| Formula | Space group | Case | Theory | Remark | Result |
|---|---|---|---|---|---|
| Ni6SnSe2 | I4mm | (100) surface, 7.3 Å film | DFT-HSE06 | - | density of states within about 0.2 eV of the Fermi level 0.386 states/eV per atom |
| RhCoCuAl3 | Amm2 | (010) surface, 6.2 Å film | DFT-PBEsol | - | density of states within about 0.2 eV of the Fermi level 0.417 states/eV per atom |
| Pd2AgGa | - | (110)-oriented slab, ~8 Å thick, outermost Ag replaced by Cu | BEEF-vdW | doubtful | density of states within about 0.2 eV of the Fermi level 0.329 states/eV per atom |
| Mn3Ni | P63/mmc | - | DFT (LDA) | - | density of states within about 0.2 eV of the Fermi level 0.689 states/eV per atom |
| (11-20)-oriented Cu3Al4 surface | No. 160 | 6.8-Å-thick slab | DFT (LDA) | doubtful | density of states within about 0.2 eV of the Fermi level 0.453 states/eV per atom |
| Ca3MnGa3Ge2 | - | (10-10)-oriented slab, film thickness ~12 Å, plane indexed on the ordered lattice | DFT-r2SCAN | - | density of states within about 0.2 eV of the Fermi level 0.377 states/eV per atom; spin polarisation near the Fermi level -17.94 %; largest spin moment on one atom 3.921 μB |
| (101)-oriented Pd3ZnIn2 surface | No. 123 | 9.0-Å-thick slab | DFT-HSE06 | - | density of states within about 0.2 eV of the Fermi level 0.309 states/eV per atom |
| (010)-oriented Cu2Ni3Sn2 surface | No. 8 | 3.9-Å-thick slab | DFT-r2SCAN | - | density of states within about 0.2 eV of the Fermi level 0.835 states/eV per atom |
| NbRhAl2 | - | (110)-oriented slab, thickness ≈ 8 Å, indices referred to the ordered cell, Co substituted for the outermost Al | HISS | - | density of states within about 0.2 eV of the Fermi level 0.406 states/eV per atom; spin polarisation near the Fermi level -0.27 %; largest spin moment on one atom 1.877 μB |
| Mg7In2 | P-31m | (10-11) surface, 8.1 Å film | GAM | - | density of states within about 0.2 eV of the Fermi level 0.451 states/eV per atom |
| TaNb4Se2S2 | C2/m | (001) surface, 6.9 Å film | DFT-r2SCAN | - | density of states within about 0.2 eV of the Fermi level 0.685 states/eV per atom |
| (010)-oriented Ru2Si surface | No. 62 | 4.0-Å-thick slab | BEEF-vdW | - | density of states within about 0.2 eV of the Fermi level 0.853 states/eV per atom |